{"formula": "(11-20) trigonal MgZn3Se3Te surface", "sg": "P3m1, #156", "case": "8.2 Å slab", "xc": "HSE06 hybrid DFT", "conduction band minimum below the vacuum level [eV]": 3.28}